DFT results

Task: estimate the ωB97M-V/SMD//B3LYP-D4 result for wet-chemical Si-Ge bond oxidation in SiGe (Si(OH)3-GeH3 cluster) by aqueous H2O2 containing HF (3 additional explicit water molecules, 1 M preassociated etchant, stepwise oxidation) (remark: this method missed its lab check; ωB97M-V's barriers for Ge and SiGe are far above those from measured etch rates).
Answer: Gibbs free energy of activation ΔG‡ at 25 °C for the greatest climb from the reactants or any previously reached minimum 101.5 kJ mol⁻¹ and lg(k/s⁻¹) per bond from Eyring theory at 25 °C and c(preassociated etchant) = 1 mol/L -5.0

Q: What does ωB97M-V/SMD//B3LYP-D4 give for the aqueous SiH(SiH3)F-SiH3 + H2O reaction assisted by H3PO4 (Si–Si cleavage in a cluster model of silicon) (associative pathway, 3 additional explicit waters, etchant concentration 1 mol/L) (remark: this method missed its lab check)?
A: The Gibbs free energy of activation ΔG‡ at 25 °C for the greatest climb from the reactants or any previously reached minimum is 104.2 kJ mol⁻¹, the lg(k/s⁻¹) per bond from Eyring theory at 25 °C and c(etchant) = 1 mol/L is -5.5 and the common logarithm of the per-bond second-order rate constant k2 in L mol⁻¹ s⁻¹ (Eyring theory, 25 °C, infinite dilution) is -5.5.

Q: What does r²SCAN-D4/SMD//B3LYP-D4 give for HF2⁻-induced Si–C bond scission in Si(CH3)(OH)2–CH3 (low-k OSG cluster model) in aqueous solution (3 extra explicit water molecules, etchant 1 M, non-lowest alternative pathway, dissociative route) (remark: this method missed its lab check; rough, as a constrained structure stands in for a saddle)?
A: The Gibbs free energy of activation ΔG‡ at 25 °C for the greatest climb from the reactants or any previously reached minimum is 150.7 kJ mol⁻¹.

Q: What does LC-ωPBE-D3(BJ)/SMD//B3LYP-D4 give for the aqueous HfF3-OHf(OH)3 + HF reaction (Hf–O cleavage, HfO2 cluster model) (1 M etchant, 3 extra explicit solvent waters, competing path to the lowest found, bond from metal to incoming group forms first) (remark: this method missed its lab check; the metal has fewer neighbors than in many solids, so may react far more easily than its film; the metal may hold too few waters; ωB97M-V's barriers on metals are below measured ones; forms with a further bridge, which can be much lower, were left out)?
A: The Gibbs free energy of activation ΔG‡ at 25 °C for the greatest climb from the reactants or any previously reached minimum is 65.7 kJ mol⁻¹.

Task: estimate the r²SCAN-D4/SMD//B3LYP-D4 result for the aqueous cleavage of the Si-O bond of Si(CH3)(OH)2-OSiH3 (a cluster model of a low-k organosilicate) by HF2⁻ (1 further explicit water, etchant at 1 mol/L, associative path) (remark: this method missed its lab check; with so few waters the barrier may be far off).
Answer: Gibbs free energy of activation ΔG‡ at 25 °C for the greatest climb from the reactants or any previously reached minimum 49.8 kJ mol⁻¹ and lg(k/s⁻¹) per bond from Eyring theory at 25 °C and c(etchant) = 1 mol/L 4.1

Task: estimate the ωB97M-V/C-PCM//B3LYP-D4 result for the aqueous cleavage of the Si-O bond of Si(OH)2-O in the ring Si(OH)2O(SiH2O)3 (a cluster model of SiO2) by HO2⁻ (keeping its O-O bond) (associative pathway, 3 additional explicit waters, etchant concentration 1 mol/L) (remark: this method missed its lab check).
Answer: Gibbs free energy of activation ΔG‡ at 25 °C for the greatest climb from the reactants or any previously reached minimum 56.8 kJ mol⁻¹ and lg(k/s⁻¹) per bond from Eyring theory at 25 °C and c(etchant) = 1 mol/L 2.8

Q: What does PBE0-D3(BJ)/SMD//B3LYP-D4 give for the aqueous cleavage of the Si-N bond of Si(NH2)(OH)2-NH2 (a cluster model of silicon nitride) by acid hydrolysis with H3O⁺ (3 further explicit waters, etchant at 1 mol/L, a second alternative to the lowest path found, associative path) (remark: this method missed its lab check; ωB97M-V's Si-N barriers are far below those from measured etch rates)?
A: The Gibbs free energy of activation ΔG‡ at 25 °C for the greatest climb from the reactants or any previously reached minimum is 32.9 kJ mol⁻¹.

Task: estimate the r²SCAN-D4/SMD//B3LYP-D4 result for aq. HO2⁻ oxidation of SiH2(GeH3)-GeH3 (Si-Ge bond, cluster model for SiGe) (extra explicit H2O: 2, etchant: 1 mol/L, reaction type: multistep oxidation) (remark: this method missed its lab check; ωB97M-V's barriers for Ge and SiGe are far above those from measured etch rates).
Answer: Gibbs free energy of activation ΔG‡ at 25 °C for the greatest climb from the reactants or any previously reached minimum 32.6 kJ mol⁻¹ and lg(k/s⁻¹) per bond from Eyring theory at 25 °C and c(etchant) = 1 mol/L 7.1

Q: What does PBE0-D3(BJ)/SMD//B3LYP-D4 give for H2O2-driven In–P bond oxidation involving H3O⁺ in aqueous medium for a cluster mimicking InP (In(OH)2(H2O)-PH2) (3 additional explicit water molecules, 1 M preassociated etchant, stepwise oxidation) (remark: this method missed its lab check; the metal has fewer neighbors than in many solids, so may react far more easily than its film; the metal may hold too few waters; ωB97M-V's barriers on metals are below measured ones)?
A: The Gibbs free energy of activation ΔG‡ at 25 °C for the greatest climb from the reactants or any previously reached minimum is 96.6 kJ mol⁻¹.

Task: estimate the PBE0-D3(BJ)/SMD//B3LYP-D4 result for aqueous HF2⁻ attack on the Si-H bond of the silicon native oxide model cluster Si(OSiH3)2(SiH3)-H in the presence of NH4⁺ (extra explicit H2O: 3, etchant: 1 mol/L, preassociated, mechanism: associative) (remark: this method missed its lab check).
Answer: Gibbs free energy of activation ΔG‡ at 25 °C for the greatest climb from the reactants or any previously reached minimum 59.9 kJ mol⁻¹ and lg(k/s⁻¹) per bond from Eyring theory at 25 °C and c(preassociated etchant) = 1 mol/L 2.3

Q: What does r²SCAN-D4/SMD//B3LYP-D4 give for the aqueous cleavage of the Zn-Se bond of Zn(OH)(H2O)2-SeH (a cluster model of ZnSe) by H3PO4 (3 further explicit waters, etchant at 1 mol/L, a path on which the metal first binds the new group) (remark: this method missed its lab check; the metal has fewer neighbors than in many solids, so may react far more easily than its film; the metal may hold too few waters; ωB97M-V's barriers on metals are below measured ones)?
A: The Gibbs free energy of activation ΔG‡ at 25 °C for the greatest climb from the reactants or any previously reached minimum is 48.9 kJ mol⁻¹ and the lg(k/s⁻¹) per bond from Eyring theory at 25 °C and c(etchant) = 1 mol/L is 4.2.

Q: What does PBE0-D3(BJ)/SMD//B3LYP-D4 give for the aqueous cleavage of the Si-O bond of Si(CH2Cl)(CH3)2-OSiH3 (a cluster model of a silylated oxide or low-k film) by H3PO4 (3 further explicit waters, etchant at 1 mol/L, direct path with no adduct) (remark: this method missed its lab check)?
A: The Gibbs free energy of activation ΔG‡ at 25 °C for the greatest climb from the reactants or any previously reached minimum is 103.1 kJ mol⁻¹ and the lg(k/s⁻¹) per bond from Eyring theory at 25 °C and c(etchant) = 1 mol/L is -5.3.

Task: estimate the r²SCAN-D4/SMD//B3LYP-D4 result for acid hydrolysis with H3O⁺ of the Si–H bond of Si(SiH3)(OH)2–H, a Si cluster model, in water (reactants plus 3 explicit H2O, etchant conc. 1 M, direct non-adduct route) (remark: this method missed its lab check; probably too high, as the hydronium must stay beside the bond).
Answer: Gibbs free energy of activation ΔG‡ at 25 °C for the greatest climb from the reactants or any previously reached minimum 91.3 kJ mol⁻¹ and lg(k/s⁻¹) per bond from Eyring theory at 25 °C and c(etchant) = 1 mol/L -3.2

Q: What does LC-ωPBE-D3(BJ)/SMD//B3LYP-D4 give for the Si–N bond-breaking reaction of the SiCN model cluster Si(CH3)(NH2)2-NHSiH3 with HF and HCl in water (extra explicit H2O: 3, etchant: 1 mol/L, preassociated, mechanism: associative, path: alternative to lowest found) (remark: this method missed its lab check; ωB97M-V's Si-N barriers are far below those from measured etch rates)?
A: The Gibbs free energy of activation ΔG‡ at 25 °C for the greatest climb from the reactants or any previously reached minimum is 40.9 kJ mol⁻¹.

Task: estimate the r²SCAN-D4/SMD//B3LYP-D4 result for Si–Si bond cleavage by HF in water at the (100)-like SiH2-Si edge site of the H-terminated Si10 cage cluster (associative pathway, 3 additional explicit waters, etchant concentration 1 mol/L) (remark: this method missed its lab check; rough, as its top isn't a saddle).
Answer: Gibbs free energy of activation ΔG‡ at 25 °C for the greatest climb from the reactants or any previously reached minimum 97.6 kJ mol⁻¹ and lg(k/s⁻¹) per bond from Eyring theory at 25 °C and c(etchant) = 1 mol/L -4.3

Task: estimate the ωB97M-V/C-PCM//B3LYP-D4 result for Sn–O bond cleavage in Sn(OH)3-OSn(OH)3 (a cluster model of SnO2) by HF2⁻ in aqueous solution (no additional explicit H2O molecules, 1 mol/L etchant, path in which the incoming group first binds to the metal) (remark: this method missed its lab check; the metal has fewer neighbors than in many solids, so may react far more easily than its film; the metal may hold too few waters; with so few waters the barrier may be far off; ωB97M-V's barriers on metals are below measured ones; forms with a further bridge, which can be much lower, were left out).
Answer: Gibbs free energy of activation ΔG‡ at 25 °C for the greatest climb from the reactants or any previously reached minimum 49.9 kJ mol⁻¹ and lg(k/s⁻¹) per bond from Eyring theory at 25 °C and c(etchant) = 1 mol/L 4.1